When K₂Zn₂ScInCl₁₂ [C2, #5] is calculated with HSE06 hybrid DFT, the energy relative to the composition-weighted average of KZnInCl₆ and KZnScCl₆ in their P312 forms is -0.027 meV/atom.